1. Rh on one Si site 5.4 Å below the Si-terminated C49-TiSi2(021) surface, a<c<b cell choice: rev-vdW-DF2 (remark: the real surface would probably be partly covered by its own adatoms) height of Rh relative to the top atomic plane of the clean surface -5.54 angstrom, off-center displacement of Rh 0.34 angstrom, shortest Rh–Si distance 2.42 angstrom, shortest Rh–Ti distance 2.63 angstrom, Bader charge on Rh -1.08 e, Δr_max (host atoms) 0.25 angstrom